Calculated properties

* YAlO3 (I4/mcm): PBEsol (remark: doubtful) hole mass (harmonic mean over directions) 0.961 m_e